{"formula": "CuNiSe4", "sg": "P2_1/c, #14", "xc": "r2SCAN", "total magnetic moment per atom [μ_B/atom]": 0.00}
{"formula": "ordered Sr0.5Ca0.5O2", "sg": "C2/m, #12", "xc": "r2SCAN+rVV10", "formation energy from the elements [eV/atom]": -2.16}
{"formula": "CaZn2Al2", "sg": "I4/mmm", "xc": "r2SCAN", "r2SCAN resistivity of a square wire of width 8 nm at room temperature [μΩ·cm]": 20.7}
{"formula": "2H-copper scandium oxide", "sg": "P6_3/mmc, #194", "case": "temperature: 300", "xc": "Boltzmann equation in r2SCAN+U", "r2SCAN+U BTE mode-averaged phonon linewidth normalized by frequency at room temperature [%]": 1.33, "relative contribution of phonon coherences to the lattice thermal conductivity at room temperature (BTE, r2SCAN+U) [%]": 0.84}
{"formula": "NdPt3B", "sg": "P4mm, #99", "xc": "r2SCAN", "remark": "4f moments left out", "total magnetic moment per atom [μ_B/atom]": 0.00}
{"formula": "Ti4V4Fe15Si9", "sg": "F-43m", "xc": "r2SCAN", "formation energy from the elements [eV/atom]": -0.36}
{"formula": "Co3NiSi8", "sg": "Pm-3m, #221", "xc": "r2SCAN with the coupling to phonons", "electronic heat capacity coefficient calculated with r2SCAN, after any correction for spin-orbit interaction [mJ/(mol K²)]": 8.70}
{"formula": "CaGe2P2", "sg": "R-3m, #166", "xc": "r2SCAN+rVV10", "total magnetic moment per atom [μ_B/atom]": 0.00}
{"formula": "LuVO3 perovskite", "xc": "r2SCAN+U", "atomic volume [Å3/atom]": 10.9}
{"formula": "CdZn5Se3S3", "sg": "P1", "xc": "HSE06", "theoretical band gap Eg [eV]": 2.52}
{"formula": "schiavinatoite (NbBO4)", "case": "gap: G0W0", "xc": "r2SCAN with the gap of G0W0 from r2SCAN, with independent particles", "largest principal refractive index in the long-wavelength limit": 2.28, "oscillator energy in the single-oscillator model of refractive index dispersion [eV]": 8.8}
{"formula": "Mo3Pd4", "sg": "R-3, #148", "xc": "r2SCAN", "D_calc [g/cc]": 11.18, "signed distance to the hull of all other phases (positive above) [meV/atom]": 106, "E_coh [eV/atom]": 4.72, "DOS at EF [per eV per atom]": 1.04}
{"formula": "Ti2Re", "sg": "I4/mmm", "xc": "r2SCAN", "theoretical band gap Eg [eV]": 0.00}
{"formula": "ordered Mg0.75Zn0.25O", "sg": "Pm-3m, #221", "xc": "HSE06", "theoretical minimum direct band gap [eV]": 5.29, "D_calc [g/cc]": 4.46, "signed distance to the hull of all other phases (positive above) [meV/atom]": 30}
{"formula": "SrNb2N4", "sg": "Pnma, #62", "xc": "r2SCAN with the gap of HSE06, with independent particles", "Im(ñ) of the film at 193 nm": 1.39, "index of refraction of the film at 193 nm": 2.04}
{"formula": "Ag2GeO3", "sg": "P212121", "case": "temperature: 300", "xc": "HSE06", "lattice thermal conductivity along the most conductive direction at room temperature from the Boltzmann transport equation with HSE06 [W m-1 K-1]": 1.40, "average isotopically pure lattice thermal conductivity at room temperature (BTE, HSE06) [W m-1 K-1]": 1.18, "fractional four-phonon scattering rate Γ4/Γ_tot of heat-carrying phonons at room temperature from the HSE06 Boltzmann transport equation (BTE) [%]": 14.7, "mean free path above which phonons carry half of the heat at room temperature (Boltzmann transport, HSE06) [nm]": 8.3, "phonon thermal conductivity along a at room temperature from the BTE with HSE06 force constants [W m-1 K-1]": 1.40, "b-axis lattice thermal conductivity at room temperature (HSE06, phonon BTE) [W m-1 K-1]": 0.89}